DFT results

At the PBEsol+DMFT level, MoP2 (Cmc21) shows a long-time d-shell moment in the paramagnet (maximum over sites) of 0.000 Bohr magnetons, a max. d-shell μ_inst of 1.706 Bohr magnetons and a QP mass enhancement of 1.081.